At the HSE06 ΔSCF on r²SCAN geometries level, an O atom (neighbours Zn at 1.90 Å (which has 4 O), Zn at 1.96 Å (4 O), Zn at 1.98 Å (4 O), Zn at 2.05 Å (5 O); 2.6 Å from the defect) at interstitial H (charge -1; as H on metal; nearest metals Zn at 1.6 Å, Zn at 1.7 Å, Zn at 2.5 Å, Zn at 2.9 Å and Zn at 3.1 Å) in amorphous InGaZnO4 with a low mass density of 5.53 g cm⁻³ (remark: not checked against measurements; a learned potential made the glass; usually not the lowest form at this charge; includes a lasting rearrangement of the glass; without the cell's charged background, about 0.2 eV higher per unit of positive charge) shows a core-level O 1s binding-energy shift (relative to its element's mean in the defect-free film) of -0.54 eV.